Compound	System	Theory	Remark	Result
zinc-blende silicon carbide	Si-site Ru (Ru(Si))	DD-RSH-CAM	a charge may not be stable	highest stable charge 2 e
hexagonal boron nitride	Ru interstitial (Ruᵢ)	DD-RSH-CAM	a lower state may be missing; this method missed its lab check	highest stable charge 2 e; lowest stable charge -2 e